Computed values

crystal & method & remark & result \\
\hline
reaction MoCp(CO)2(NO)* + O* → Mo(cyclo[CCHCHCHCH])(CO)2(NO)* + OH* on Mo(110) & harmonic transition-state theory on rev-vdW-DF2 & this method missed its lab check on barriers; a much lower path may exist; further bonds break past the saddle & log10 k$_{fwd}$ (s⁻¹ per site, unit coverages) at 200 °C -12.9; log10 k$_{fwd}$ (s⁻¹ per site, unit coverages) at 300 °C -8.3; log10 k$_{fwd}$ (s⁻¹ per site, unit coverages) at 400 °C -5.0 \\
dissociation step *CH$_3$NC(CH$_3$)(O)NCH$_3$ → *CH$_3$NC(CH$_3$)O + *CH$_3$N on the (0001) facet of Ru & harmonic transition-state theory on rev-vdW-DF2 & this method missed its lab check on barriers & log10 of the forward rate coefficient in s⁻¹ at 200 °C 10.8; log10 of the forward rate coefficient in s⁻¹ at 300 °C 11.3; log10 of the forward rate coefficient in s⁻¹ at 400 °C 11.6; base-10 logarithm of the per-site reverse rate constant in s⁻¹ at 300 °C and unit coverages -4.5 \\
surface step Ir(CF$_3$C(O)CC(CF$_3$)O)(CO)$_2$* → Ir(CO)$_2$* + CF$_3$C(O)CC(CF$_3$)O* on the Ir(211) surface & harmonic transition-state theory on optB88-vdW//rev-vdW-DF2 & the same calculation in rev-vdW-DF2 missed its lab check on barriers & log10 of the forward rate coefficient in s⁻¹ at 200 °C 11.8; log10 of the forward rate coefficient in s⁻¹ at 300 °C 11.9; log10 of the forward rate coefficient in s⁻¹ at 400 °C 12.0; base-10 logarithm of the per-site reverse rate constant in s⁻¹ at 300 °C and unit coverages 3.5 \\